First-principles data

rev-vdW-DF2 predicts that SnTeS4 (P-1) (-0.5% (100) biaxial strain) has a harmonic average of the effective mass of holes over crystal directions of 0.900 m_0, a strain energy E_s of 0.317 meV per atom and a mean in-plane stress σ_∥ (positive = tensile) of -0.330 GPa.